Calculated properties

Within transition-state theory on r2SCAN+rVV10, a lone Bi adatom at a square-microfaceted A step on Re(0001) (remark: this method missed its lab check on barriers) is found to have a hopping rate per path for step descent at 25 °C of 1.3e+07 s⁻¹, a hopping rate per path for step descent at 100 °C of 1.3e+08 s⁻¹, a hopping rate per path for step descent at 250 °C of 1.8e+09 s⁻¹ and a hopping rate per path for step descent at 400 °C of 7.9e+09 s⁻¹. Mg-Hf co-doped h-BN-like GaN (16.7% Mg, 16.7% Hf of cation sites), constrained to be planar (film constrained in plane to the (0001) net of the wurtzite phase, equibiaxial strain -2%, alloy modeled by one Ga32Mg8Hf8N48 SQS) was studied in r2SCAN+rVV10, where its average effective coordination number of N equals 3.2 and its average bond length of N equals 1.874 angstrom. thermal ALD of Cu on Cu(111) using sequential pulses of Cu(acac)2, O2 and NH3 (doses: 10 Pa for 2 s then 100 Pa for 10 s then 100 Pa for 10 s, with 5 s purges, acac: acetylacetonate) was studied in a mean-field microkinetic model on rev-vdW-DF2 (worse than guessing on published processes) (remark: this model missed its lab check; the precursor already loosens a ligand as it lands; the model has no sink for the precursor's carbon, so any that stays limits growth; saturation is unsure, as dense layers rebuild the surface; self-limited growth, with solid C favoured), where its net per-cycle Cu growth at 100 °C equals 0.90 atoms/nm². Within r2SCAN+rVV10, yttrium–germanium co-doped tetragonal ZrO2 (P42/nmc), on 12.5% and 6.25% of cation sites respectively, with 3.12% of O sites vacant as compensation (fully relaxed, single Zr26Y4Ge2O62 SQS) is found to have an average Bader charge per O atom of -1.35 e.